[r2SCAN+rVV10] SnSTe, freestanding sheet, bilayer, 0° twist, Te atop S (remark: doubtful): workfunction = 5.7 eV
[DFT (PBEsol)] silicon ditelluride (SiTe2), freestanding sheet, 2L, θ = 0°, Te aligned over a deeper Te atom: workfunction = 4.8 eV
[PBE+D3(BJ)] diindium tritelluride (In2Te3), freestanding sheet: workfunction = 5.3 eV
[LDA+U] Cr2Se2Te, freestanding sheet, 180°-twisted bilayer, Te-on-Cr stacking (remark: doubtful): workfunction = 5.9 eV
[DFT (PBE)] tantalum diselenide (TaSe2), freestanding sheet: workfunction = 5.3 eV
[PBE+D3(BJ)] niobium diselenide (NbSe2), freestanding sheet: workfunction = 5.5 eV
[r2SCAN+D3(BJ)] Al2CuS4, freestanding sheet, bilayer, 180° twist, S on top of S (remark: doubtful): workfunction = 6.8 eV
[PBE+D3(BJ)] HfSTe, freestanding sheet, bilayer, 180° twist, Te on top of Te (remark: doubtful): workfunction = 4.8 eV
[PBE+D3(BJ)] vanadium disulfide (VS2), freestanding sheet, bilayer, 0° twist, S atop V: workfunction = 6.0 eV
[rVV10] carbon (C), freestanding sheet, bilayer, parallel stacking, C over C (remark: doubtful): workfunction = 4.3 eV
[PBE+D3(BJ)] SnSeTe, freestanding sheet, bilayer, 180° twist, Te on top of Te (remark: doubtful): workfunction = 5.3 eV
[PBE+D3(BJ)] TaSSe, freestanding sheet, 180°-twisted bilayer, Se-on-S stacking (remark: doubtful): workfunction = 5.7 eV